DFT results

G₀W₀@r2SCAN predicts that Sr2MnHfO6 (space group I4/m) has a least direct gap within one spin by G0W0 from r2SCAN of 3.76 eV, a splitting of the conduction edge between the spins by G0W0 from r2SCAN of 0.00 eV, a band gap by G0W0 from r2SCAN of 3.72 eV and a splitting of the valence edge between the spins by G0W0 from r2SCAN of 0.00 eV.